Calculated properties

La2W2O9 (P21/c); r2SCAN meta-GGA; net magnetic moment: 0.00 μB/atom
YSc$_{3}$O$_{6}$ (No. 206); r2SCAN meta-GGA; formation energy: -3.83 eV/atom